DFT results

We ran LDA on Sc3InBN5 (Imm2) and found that its computed band gap is 0.42 eV. We ran r²SCAN on SrTiF₆ (#166) (-2.25% biaxial strain in the (0001) plane) and found that its lowest ω_opt(Γ) (< 0 if imaginary) is -71.58 1/cm, its ε_∞ (isotropic average) is 2.562, its n_∞ (orientational average) is 1.601 and its extraordinary minus ordinary refractive index is 0.037. When TlAlSSe (#6) is calculated with HSE06+D3(BJ), the E_f is -0.54 eV/atom. When ordered Sn₀.₂₅Si₀.₂₅Ge₀.₅ (#160) is calculated with r²SCAN, the mean atomic volume is 24.9 Å³ per atom. We ran SCAN0 on SbAs₃S₂Se₄ (#8) and found that its computed band gap is 1.74 eV. We ran rVV10 on Nb3S5Se (P3m1) and found that its computed band gap is 0.00 eV. When InAl3P2SbAs (Amm2) is calculated with HSE06, the computed band gap is 0.61 eV. We ran MACE-MPA-0 (machine-learned potential) on LiHg₂TlSe₂S₂ (#5) (remark: without LO-TO splitting) and found that its maximum zone-center phonon frequency (no LO-TO splitting) is 324 1/cm. We ran PBEsol on ordered Ge₀.₃₇₅Si₀.₆₂₅ (#115) and found that its computed min. direct gap is 0.497 eV. We ran HSE06 on BaLaS₂F (#129) and found that its lattice parameter a is 4.216 Å, its c lattice constant is 14.69 Å, its mass density is 4.571 g cm⁻³ and its ⟨d_NN⟩ is 2.691 Å. When RbLi₂Sb (#225) is calculated with PBEsol, the mass density is 3.740 g cm⁻³, the ⟨d_NN⟩ is 3.171 Å, the lattice parameter a is 7.323 Å and the ⟨d⟩ from the Rb site to its 8 NNs is 3.171 Å. We ran PET-OMAD-S (machine-learned potential) on TiAuIn (#216) and found that its incompressibility is 121 GPa.